Calculated properties

(2×1)-reconstructed Si(100) surface with each dimer atom capped by a single H, band of the bend of SiH bonded to three Si (16 modes per cell), cell area 1.2 nm²
functional: rev-vdW-DF2
remark: not checked against measurements
IR intensity per cell with the field normal to the surface: 1.6 km/mol